{"compound": "CdZn4S5", "space_group": "P3m1, no. 156", "system": "+2% biaxial strain parallel to (0001), zero out-of-plane strain", "method": "PBEsol", "directional harmonic mean hole mass ⟨1/m_h*⟩⁻¹ [mₑ]": 0.593, "strain-induced change in total energy [meV/atom]": 7.225, "average in-plane stress (σ_xx + σ_yy)/2 (tensile > 0) [GPa]": 3.031}